Crystal, Space group, Method, Static k value
TaV2O6, P1, "r2SCAN+U, with HSE06's ε∞", 16